First-principles data

- Li$_{2}$IrBr$_{4}$Cl$_{2}$ [P-1]: optPBE-vdW volume 24.1 Å³/atom
- Ba$_{2}$SbH [P4/nmm]: PET-MAD-S 1.6 (machine-learned potential) volume 32.2 Å³/atom
- wolframite-type ScTaO4 [P2/c]: r2SCAN meta-GGA volume 11.7 Å³/atom
- radium palladium oxide Ra$_{2}$PdO$_{3}$ [Immm]: r²SCAN+D3(BJ)-ATM volume 18.7 Å³/atom
- intermetallic FeCo$_{4}$Al$_{3}$ [P4/mmm]: DFT (PBEsol) volume 11.2 Å³/atom
- fergusonite LuNbO$_{4}$: PET-OMat-S+D3(BJ) (machine-learned potential) volume 11.9 Å³/atom
- Ge$_{3}$As$_{2}$Sb [C2/m]: r²SCAN+D3(BJ) volume 24.8 Å³/atom
- ordered Sn$_{0.5}$Ge$_{0.5}$In$_{2}$Te$_{4}$ [C2/m]: rVV10 volume 32.2 Å³/atom
- ordered Al$_{0.25}$Ga$_{0.75}$S$_{0.75}$Se$_{0.25}$ [Cm]: PET-OMAD-S+D3(BJ) (machine-learned potential) volume 21.0 Å³/atom
- intermetallic Nb$_{2}$Ir$_{2}$GaBi [I-42d]: MACE-MPA-0+D3(BJ) (machine-learned potential) volume 19.6 Å³/atom
- intermetallic Zr$_{4}$FeCu$_{3}$ [P4/mmm]: r2SCAN meta-GGA (remark: doubtful) volume 17.1 Å³/atom
- lead iron niobium oxide Pb$_{2}$FeNbO$_{6}$ [Fm-3m]: r2SCAN meta-GGA volume 12.8 Å³/atom